When Pb2SrTe2Se (Immm, No. 71) is calculated with PBEsol, the B0 is 44 GPa.
When CuK2Rb3AsP (R3m, No. 160) is calculated with HISS, the B0 is 19 GPa.
We ran vdW-DF2 on Mg4SeO3 (Pm-3m, No. 221) and found that its B0 is 100 GPa.
We ran PBEsol on HgCdSeTe (Pmc2_1, No. 26) and found that its B0 is 46 GPa.
We ran MACE-MPA-0 (machine-learned potential) on AlFe3Si2 (P4/mmm, No. 123) and found that its B0 is 270 GPa.
When GaAlS2Se (Cm) is calculated with PBEsol, the B0 is 32 GPa.
When La2PdN2 (I4/mmm) is calculated with SevenNet-l3i5 (machine-learned potential), the B0 is 116 GPa.
When AlZnIr2 (P4/mmm, No. 123) is calculated with PBEsol, the B0 is 243 GPa.